First-principles data

formula & space group & case & method & remark & result & observed \\
\hline
tetragonal gallium aluminum phosphide GaAl$_{4}$P$_{5}$ & #119 & - & DFT (PBEsol) & - & directionally averaged hole effective mass (harmonic mean) 0.318 m₀; arithmetic mean of the Voigt and Reuss shear moduli 47.08 GPa; E$_{Hill}$ 119.6 GPa; elastic modulus C$_{11}$ 158.5 GPa; elastic modulus C$_{12}$ 35.94 GPa & - \\
rhombohedral barium lead scandium oxide BaPb$_{2}$Sc$_{4}$O$_{9}$ & #166 & - & mBEEF & - & directionally averaged hole effective mass (harmonic mean) 1.782 m₀ & - \\
Ti2F3Br3 & Amm2 & - & r²SCAN+D3(BJ) & doubtful & directionally averaged hole effective mass (harmonic mean) 1.337 m₀ & - \\
cubic intermetallic LiTiPtGa & #216 & keeping the LiZrPtGa lattice & r2SCAN meta-GGA & - & directionally averaged hole effective mass (harmonic mean) 0.982 m₀; median optical transition energy 2.462 eV & - \\
orthorhombic N & #71 & pressure: 3 GPa & vdW-DF-cx & doubtful & directionally averaged hole effective mass (harmonic mean) 3.640 m₀ & - \\
orthorhombic Zn$_{3}$STe$_{2}$ & #44 & - & EV93 & doubtful & directionally averaged hole effective mass (harmonic mean) 0.294 m₀ & - \\
Cd2GeSe4 & I-42m & - & r2SCAN meta-GGA & - & directionally averaged hole effective mass (harmonic mean) 0.766 m₀; relative energy vs. the Aem2 polymorph -69.62 meV per atom & - \\
SiC & P3m1 & +2% biaxial strain in the (11-20) plane & DFT (PBEsol) & - & directionally averaged hole effective mass (harmonic mean) 0.598 m₀; energy difference ΔE with respect to the unstrained lattice 13.91 meV per atom; average in-plane stress (tensile positive) 10.46 GPa & SiC (6H, P63mc): hole mass = 1 m_e (p-type, Hall measurements) \\
layered perovskite Sr$_{2}$Nb$_{2}$O$_{7}$ & #36 & - & DFT (PBEsol) & - & directionally averaged hole effective mass (harmonic mean) 1.850 m₀ & - \\
tetragonal tungsten bronze K$_{3}$Li$_{2}$Nb$_{5}$O$_{15}$ & #127 & - & DFT (PBEsol) & - & directionally averaged hole effective mass (harmonic mean) 1.978 m₀ & - \\
SrPbSCl2 & P2/m & on the lattice of SrCaSCl2 & TASK & - & directionally averaged hole effective mass (harmonic mean) 1.439 m₀ & - \\
tetragonal barium zirconium tin oxide Ba$_{2}$ZrSnO$_{6}$ & #123 & - & HSE06 hybrid DFT & doubtful & directionally averaged hole effective mass (harmonic mean) 1.133 m₀ & - \\